First-principles data

## hexagonal NdPd₂Sb [P6₃/mcm], nonmagnetic calculation
r²SCAN+rVV10 results
mass density: 9.59 g/cc
density of states at the Fermi level: 0.128 per eV per atom

## tetragonal YBi₂SbTe₆ [P4/mmm]
r²SCAN+rVV10 results
mass density: 6.38 g/cc
formation energy ΔE_cp relative to the most competing phases: 279 meV atom⁻¹
cohesive energy (E_coh): 3.04 eV atom⁻¹
density of states at the Fermi level: 0.32 per eV per atom

## YAu3S3 [R-3]
r²SCAN+rVV10 results
mass density: 7.75 g/cc
formation energy ΔE_cp relative to the most competing phases: 190 meV atom⁻¹
cohesive energy (E_coh): 4.29 eV atom⁻¹

## orthorhombic Mn₃Al₂Si₄ [Cmcm]
r2SCAN results
mass density: 4.74 g/cc
formation energy ΔE_cp relative to the most competing phases: 27 meV atom⁻¹
cohesive energy (E_coh): 4.21 eV atom⁻¹
density of states at the Fermi level: 0.24 per eV per atom

## trigonal VFe₂Ni₉ [P3̄m1]
r2SCAN results
mass density: 8.80 g/cc
formation energy ΔE_cp relative to the most competing phases: 36 meV atom⁻¹
cohesive energy (E_coh): 4.78 eV atom⁻¹
density of states at the Fermi level: 0.52 per eV per atom

## orthorhombic Mg₃Mn₂N₄ [Cmcm]
r2SCAN results
mass density: 4.20 g/cc
formation energy ΔE_cp relative to the most competing phases: 98 meV atom⁻¹
cohesive energy (E_coh): 4.15 eV atom⁻¹

## tetragonal zinc arsenide [P4₂/nmc]
r²SCAN+rVV10 results
mass density: 5.80 g/cc
cohesive energy (E_coh): 2.42 eV atom⁻¹
measured: Zn3As2 (phase not stated): density = 5.528 g/cm³ (298 K)

## triclinic AlSi₅B₂₃ [P1]
r²SCAN+rVV10 results
mass density: 2.45 g/cc
formation energy ΔE_cp relative to the most competing phases: 19 meV atom⁻¹
cohesive energy (E_coh): 5.98 eV atom⁻¹